According to a mean-field microkinetic model on rev-vdW-DF2 (worse than guessing on published processes), the RhCl₃/SiH₄ thermal ALD process for Rh on Rh(111) (doses: 10 Pa for 2 s then 100 Pa for 10 s, with 5 s purges) (remark: this model missed its lab check; some by-products' volatility is assumed; by-products leave only because the model's crowding weakens their binding; self-limited growth, with solid Rh2Si favoured; growth may be false, as a reactant would probably just condense) has a net Rh gain per ALD cycle at a substrate temperature of 200 °C of 10 atoms/nm².